DFT results

Li2B2Se5 (Cmme, orthorhombic), temperature: 300
functional: Boltzmann equation in PET-MAD, on a structure that the potential relaxed and DFT didn't
share of the lattice thermal conductivity that is tunnelling between modes at 300 K by the Boltzmann equation in a learned potential: 14 %
share of the heat-carrying phonons' scattering that is by four-phonon collisions at 300 K by the Boltzmann equation in a learned potential: 12 %
free path beyond which half of the heat is carried at 300 K by the Boltzmann equation in a learned potential: 7.9 nm

Ca2BeAs2 (Ibam), temperature: 300
functional: Boltzmann equation in PET-MAD, on a structure that the potential relaxed and DFT didn't
share of the lattice thermal conductivity that is tunnelling between modes at 300 K by the Boltzmann equation in a learned potential: 4 %
share of the heat-carrying phonons' scattering that is by four-phonon collisions at 300 K by the Boltzmann equation in a learned potential: 10 %
free path beyond which half of the heat is carried at 300 K by the Boltzmann equation in a learned potential: 19.3 nm

enargite-type copper selenophosphate, temperature: 300
functional: Boltzmann equation in PET-MAD, on a structure that the potential relaxed and DFT didn't
share of the lattice thermal conductivity that is tunnelling between modes at 300 K by the Boltzmann equation in a learned potential: 5 %
share of the heat-carrying phonons' scattering that is by four-phonon collisions at 300 K by the Boltzmann equation in a learned potential: 10 %
free path beyond which half of the heat is carried at 300 K by the Boltzmann equation in a learned potential: 80.7 nm

AuScS2 (P63/mmc), temperature: 300
functional: Boltzmann equation in PET-MAD, on a structure that the potential relaxed and DFT didn't
share of the lattice thermal conductivity that is tunnelling between modes at 300 K by the Boltzmann equation in a learned potential: 1 %
share of the heat-carrying phonons' scattering that is by four-phonon collisions at 300 K by the Boltzmann equation in a learned potential: 9 %
free path beyond which half of the heat is carried at 300 K by the Boltzmann equation in a learned potential: 47.6 nm

CdCrO4 (Cmcm), temperature: 300
functional: Boltzmann equation in PET-MAD, on a structure that the potential relaxed and DFT didn't
share of the lattice thermal conductivity that is tunnelling between modes at 300 K by the Boltzmann equation in a learned potential: 7 %
share of the heat-carrying phonons' scattering that is by four-phonon collisions at 300 K by the Boltzmann equation in a learned potential: 17 %
free path beyond which half of the heat is carried at 300 K by the Boltzmann equation in a learned potential: 21.1 nm

BaGeP2O8 (C2/m, monoclinic), temperature: 300
functional: Boltzmann equation in PET-MAD, on a structure that the potential relaxed and DFT didn't
share of the lattice thermal conductivity that is tunnelling between modes at 300 K by the Boltzmann equation in a learned potential: 7 %
share of the heat-carrying phonons' scattering that is by four-phonon collisions at 300 K by the Boltzmann equation in a learned potential: 10 %
free path beyond which half of the heat is carried at 300 K by the Boltzmann equation in a learned potential: 8.0 nm

NaScS2 (R-3m, rhombohedral), temperature: 300
functional: Boltzmann equation in PET-MAD, on a structure that the potential relaxed and DFT didn't
share of the lattice thermal conductivity that is tunnelling between modes at 300 K by the Boltzmann equation in a learned potential: 2 %
share of the heat-carrying phonons' scattering that is by four-phonon collisions at 300 K by the Boltzmann equation in a learned potential: 14 %
free path beyond which half of the heat is carried at 300 K by the Boltzmann equation in a learned potential: 13.9 nm

TiPN3 (C2/c), temperature: 300, grain: 20
functional: Boltzmann equation in PET-MAD, on a structure that the potential relaxed and DFT didn't
share of the lattice thermal conductivity that is tunnelling between modes at 300 K by the Boltzmann equation in a learned potential: 3 %
share of the heat-carrying phonons' scattering that is by four-phonon collisions at 300 K by the Boltzmann equation in a learned potential: 3 %
free path beyond which half of the heat is carried at 300 K by the Boltzmann equation in a learned potential: 91.5 nm
mean lattice thermal conductivity in grains of 20 nm at 300 K by the Boltzmann equation in a learned potential: 5.05 W/(m K)

RuAsTe (P21/c, monoclinic), temperature: 300
functional: Boltzmann equation in PET-OMat, on a structure that the potential relaxed and DFT didn't
share of the lattice thermal conductivity that is tunnelling between modes at 300 K by the Boltzmann equation in a learned potential: 1 %
share of the heat-carrying phonons' scattering that is by four-phonon collisions at 300 K by the Boltzmann equation in a learned potential: 4 %
free path beyond which half of the heat is carried at 300 K by the Boltzmann equation in a learned potential: 85.8 nm

PdPt2S6 (P3m1, trigonal), temperature: 300
functional: Boltzmann equation in PET-MAD, on a structure that the potential relaxed and DFT didn't
share of the lattice thermal conductivity that is tunnelling between modes at 300 K by the Boltzmann equation in a learned potential: 0.0 %
share of the heat-carrying phonons' scattering that is by four-phonon collisions at 300 K by the Boltzmann equation in a learned potential: 7 %
free path beyond which half of the heat is carried at 300 K by the Boltzmann equation in a learned potential: 272.1 nm

KSrLaF6 (I4mm, tetragonal), temperature: 300
functional: Boltzmann equation in PET-MAD, on a structure that the potential relaxed and DFT didn't
share of the lattice thermal conductivity that is tunnelling between modes at 300 K by the Boltzmann equation in a learned potential: 15 %
share of the heat-carrying phonons' scattering that is by four-phonon collisions at 300 K by the Boltzmann equation in a learned potential: 12 %

Th2PON (P3m1, trigonal), temperature: 300
functional: Boltzmann equation in PET-MAD, on a structure that the potential relaxed and DFT didn't
share of the lattice thermal conductivity that is tunnelling between modes at 300 K by the Boltzmann equation in a learned potential: 1 %
share of the heat-carrying phonons' scattering that is by four-phonon collisions at 300 K by the Boltzmann equation in a learned potential: 5 %
free path beyond which half of the heat is carried at 300 K by the Boltzmann equation in a learned potential: 70.6 nm